crystal & system & theory & remark & initial-state In 1s core-level binding energy shift relative to the In average in the defect-free film [eV] & defect-induced initial-state shift in the In 1s binding energy of the same atom [eV] \\
\hline
amorphous In-Ga-O with In:Ga = 2:1 & In atom (bonded to 6 O; 3.79 Å from the defect) at an O vacancy holding two H (charge 0; as two H on metals; the missing O was bonded to 1 In and 2 Ga; nearest metals Ga at 1.9 Å, Ga at 2.0 Å, In at 2.5 Å, In at 3.1 Å and In at 3.3 Å) & DFT-r2SCAN & not checked against measurements; a learned potential made the glass; with the core hole its sign may differ & 0.06 & -0.03 \\
amorphous In-Zn-O with In:Zn = 1:1 & In atom (bonded to 6 O; 3.44 Å from the defect) at interstitial H (charge +1; as a hydroxyl; nearest metals Zn at 2.5 Å, Zn at 2.5 Å, In at 2.6 Å, Zn at 2.9 Å and Zn at 2.9 Å) & DFT-r2SCAN & not checked against measurements; a learned potential made the glass; without the cell's charged background, about 0.2 eV higher per unit of positive charge; with the core hole its sign may differ & 0.04 & 0.15 \\
amorphous In-Ga-O with In:Ga = 1:2 & In atom (bonded to 5 O; 3.43 Å from the defect) at interstitial H (charge -1; as a hydroxyl; nearest metals Ga at 2.4 Å, Ga at 2.4 Å, Ga at 2.5 Å, In at 2.6 Å and Ga at 3.1 Å) & DFT-r2SCAN & not checked against measurements; a learned potential made the glass; metals trap two of the electrons, and in HSE06 such forms are almost never as stable as charge +1; includes a lasting rearrangement of the glass; without the cell's charged background, about 0.2 eV higher per unit of positive charge; with the core hole its sign may differ & 0.48 & 0.02 \\
amorphous In-Ga oxide (In:Ga = 3:1) & In atom (neighbours O at 2.12, 2.15, 2.18, 2.26 and 2.34 Å; H at 1.90 Å; nearest metal In at 3.22 Å; 1.9 Å from the defect) at two interstitial H from a split H2 (charge 0; as one H on metal and a hydroxyl; the metals nearest to either H are In at 1.9 Å, In at 2.4 Å, Ga at 2.4 Å, In at 2.5 Å and In at 2.9 Å) & DFT-r2SCAN & not checked against measurements; a learned potential made the glass; with the core hole its sign may differ & 0.08 & -0.08 \\